Simulation summary

MgPd₂Ga₄ in #136 was studied in DFT (r2SCAN), where its colour CIELAB (L*) equals 86, its colour CIELAB (a*) equals 0.00, its colour CIELAB (b*) equals 1 and its colour CIELAB (C*) equals 1.
AcTl₃ in #221 was studied in DFT (r2SCAN), where its states at the Fermi level equals 0.58 per eV per atom.